Calculated properties

compound, case, theory, remark, areal density of Sc(film)–Mo(electrode) contacts [per nm²], min. contact length (film Sc to electrode Mo) [angstrom], mean separation of film Sc and electrode Mo atoms in contact across the interface [angstrom]
"w-Al0.67Sc0.33N(0001) capacitor (Mo(110) electrodes, shorted, V = 0)", "8 cation planes thick, ordered alloy with zigzag chains of the rarer cation, bcc Mo strained to fit the film, single domain, with 1/3 F added for each outermost cation at its top interface, polarized toward the top interface, at the interface that the polarization points away from", r²SCAN+rVV10, not checked against measurements, 15.7, 2.75, 3.29